Calculated properties

According to r²SCAN+rVV10, InCsI₄ (P2₁/c) has a quadrupole coupling size (In) of 50.7 MHz and a highest NQR line (In) of 8.37 MHz. According to r2SCAN, NbRh3Zn2 (P4/mmm) has a quadrupole coupling size (Zn) of 1.33 MHz and a highest NQR line (Zn) of 0.399 MHz. At the r2SCAN level, ScRhPdCu (Pmmm) shows a quadrupole coupling size (Cu) of 15.7 MHz and a highest NQR line (Cu) of 8.12 MHz. According to r2SCAN, BiNa₄KO₅ (C2/m) has a quadrupole coupling size (Bi) of 466 MHz and a highest NQR line (Bi) of 77.5 MHz. According to r²SCAN+rVV10, RbLiUS3 (Cmcm) has a quadrupole coupling size (Li) of 0.053 MHz and a highest NQR line (Li) of 0.030 MHz. According to r²SCAN+U+rVV10, ZnIn2CrCl6 (Cm) has a quadrupole coupling size (Cr) of 19.8 MHz and a highest NQR line (Cr) of 9.92 MHz. At the r²SCAN+rVV10 level, BiTlFr₂Cl₆ (P2₁/c) shows a quadrupole coupling size (Bi) of 7.93 MHz and a highest NQR line (Bi) of 1.28 MHz. According to r²SCAN+rVV10, C24H20BRb (I-42m) has a quadrupole coupling size (B) of 0.040 MHz and a highest NQR line (B) of 0.020 MHz.